Computed values

With HSE, we obtain for the rhombohedral RhNiCu<sub>2</sub> (11-20) surface in R-3m (3.9 Å film) (remark: doubtful: it includes the strain energy of another functional's geometry) a surface energy γ of 1.76 J m⁻².
Calculations on the monoclinic Ru<sub>2</sub>Si (100) surface in C2/m (14.6 Å film) with HSE (remark: doubtful: it includes the strain energy of another functional's geometry) yield a surface energy γ of 2.97 J m⁻².
With LDA, we obtain for the tetragonal TiNbGe (100) surface in I4/mmm (11.2 Å film) (remark: doubtful: it includes the strain energy of another functional's geometry) a surface energy γ of 2.48 J m⁻².
Calculations on the tetragonal LaNiGe (100) surface in P4/nmm (10.5 Å film) with r²SCAN yield a surface energy γ of 1.07 J m⁻².
Calculations on the trigonal AgInTe<sub>2</sub> (11-20) surface in P3m1 (6.8 Å film) with GGA-PBEsol yield a surface energy γ of 0.23 J m⁻².
With mBEEF, we obtain for the tetragonal Rb<sub>2</sub>PBr<sub>5</sub> (100) surface in I4mm (15.4 Å film) (remark: doubtful: it includes the strain energy of another functional's geometry) a surface energy γ of 0.11 J m⁻².
Calculations on the orthorhombic Y<sub>3</sub>Ir (100) surface in Pnma (7.2 Å film) with r2SCAN+SOC (remark: doubtful: it includes the strain energy of another functional's geometry) yield a surface energy γ of 1.31 J m⁻².
Calculations on the tetragonal ordered Cs<sub>0.8</sub>K<sub>0.2</sub>Au (110) surface in P4/mmm (8.8 Å film) with PET-MAD-S 1.6+D3(BJ) (machine-learned potential) yield a surface energy γ of 0.32 J m⁻².
Calculations on the tetragonal Ti<sub>2</sub>TaNbC<sub>4</sub> (110) surface in P4mm (6.6 Å film) with r²SCAN yield a surface energy γ of 1.66 J m⁻².
Calculations on the orthorhombic Mg<sub>2</sub>ZnSSe<sub>2</sub> (100) surface in Cmc2<sub>1</sub> (6.2 Å film) with PET-OMat-S (machine-learned potential) yield a surface energy γ of 0.46 J m⁻².
Calculations on the tetragonal Ba<sub>2</sub>CrO<sub>3</sub>F (100) surface in P4/nmm (3.9 Å film) with GGA-PBEsol yield a surface energy γ of 0.76 J m⁻².
Calculations on the monoclinic Pd<sub>6</sub>ZnIn<sub>5</sub> (010) surface in C2/m (6.8 Å film) with LDA (remark: doubtful: it includes the strain energy of another functional's geometry) yield a surface energy γ of 1.13 J m⁻².
With HSE, we obtain for the tetragonal MoRuAl (110) surface in I4mm (8.3 Å film) (remark: doubtful: it includes the strain energy of another functional's geometry) a surface energy γ of 2.64 J m⁻².
With GGA-PBEsol, we obtain for the monoclinic V<sub>2</sub>IrTe<sub>6</sub> (110) surface in C2/m (7.7 Å film) a surface energy γ of 0.89 J m⁻².
Calculations on the (100) surface of LaCoAl in P21/c (9.4 Å film) with HSE (remark: doubtful: it includes the strain energy of another functional's geometry) yield a surface energy γ of 0.94 J m⁻².
With r2SCAN+rVV10, we obtain for the (100) surface of TaCo4Al3 in I4/mmm (6.1 Å film) (remark: doubtful: it includes the strain energy of another functional's geometry) a surface energy γ of 2.65 J m⁻².
With SevenNet-l3i5+D3(BJ) (machine-learned potential), we obtain for the tetragonal Al<sub>2</sub>CO (110) surface in I-42d (6.2 Å film) a surface energy γ of 2.09 J m⁻².
With GGA-PBEsol, we obtain for the (100) surface of CaZn2GaAl in I-4m2 (6.1 Å film) a surface energy γ of 1.12 J m⁻².
With GGA-PBEsol, we obtain for the (11-20) surface of MgHgS2 in R-3m (7.9 Å film) a surface energy γ of 0.33 J m⁻².
With HSE, we obtain for the orthorhombic BaSrCdAs<sub>2</sub> (110) surface in Cmc2<sub>1</sub> (8.7 Å film) a surface energy γ of 0.80 J m⁻².
With GGA-PBEsol, we obtain for the monoclinic Ca<sub>2</sub>NbN<sub>3</sub> (001) surface in C2/c (7.9 Å film) a surface energy γ of 1.45 J m⁻².
With GGA-PBEsol, we obtain for the tetragonal IrCuO<sub>4</sub> (110) surface in I4<sub>1</sub>md (4.4 Å film) a surface energy γ of 1.10 J m⁻².
Calculations on the tetragonal TiRu<sub>4</sub>Ge<sub>3</sub> (100) surface in I4/mmm (10.6 Å film) with BEEF-vdW (remark: doubtful: it includes the strain energy of another functional's geometry) yield a surface energy γ of 1.53 J m⁻².
Calculations on the (010) surface of InGaTe3 in Cc (12.8 Å film) with GGA-PBEsol yield a surface energy γ of 0.28 J m⁻².